* wurtzite ZnO (space group P6_3mc), +1% axial strain along [1-100] at fixed cross-section: WC theoretical E_g (direct) 0.677 eV; vs experiment: unstrained ZnO (wurtzite, P63mc): band gap = 3.2 eV
* SnBi12O20 (space group I23): PBEsol theoretical E_g (direct) 2.666 eV
* HgMgS2 (space group Cm): HSE06 theoretical E_g (direct) 2.044 eV
* Cu2Ba2STeSe (space group Cm), +1% isotropic strain within the (001) plane: HSE06 theoretical E_g (direct) 1.881 eV, strain energy 1.049 meV atom⁻¹, average in-plane stress (σ_xx + σ_yy)/2 (tensile > 0) 0.625 GPa
* RbNaTeBr4Cl2 (space group C2): HSE12 theoretical E_g (direct) 3.763 eV, arithmetic mean of the Voigt and Reuss shear moduli 3.43 GPa, polycrystalline Young's modulus (Hill) 9.15 GPa, Hill-averaged Poisson ratio 0.334, polycrystalline longitudinal sound velocity 2.123 km/s, shear sound speed (polycrystalline) 1.060 km/s
* GaIn3Se2S2 (space group R3m): vdW-DF-cx theoretical E_g (direct) 0.602 eV
* C2H3AgClN (space group P2_1/m), under 1.5 GPa: GW (G0W0@r2SCAN) theoretical E_g (direct) 5.450 eV
* AuK2H (space group R-3m): WC theoretical E_g (direct) 2.011 eV